1. α-quartz SiO2 (P3_221, No. 154), Sn–Na complex (Sn_Si–Na_i), charge 0, spin 1/2, about C1 symmetry, nucleus: Na with 6 O at 2.19 to 2.42 Å, part of the defect, 2.89 Å from the atom with the most spin: DD-PBE0 on HSE06 geometries (remark: the isotropic part lacks core polarization) a_iso(²³Na) 0.93 MHz, anisotropic ²³Na hyperfine constant b (A∥ = a + 2b) 0.37 MHz